Computed values

crystal; space group; method; result; experiment
SrO; P63/mmc; DD-r²SCANH with spin-orbit coupling; calculated band-gap energy 5.42 eV; SrO (Fm-3m): band gap = 5.7 eV
InTe2; P63/mmc; r²SCAN+rVV10; "density 6.77 g/cm3; decomposition energy (negative if stable) 200 meV atom⁻¹; atomization energy per atom 2.71 eV/atom; electronic density of states at the Fermi level N(EF) 0.57 per eV per atom"; -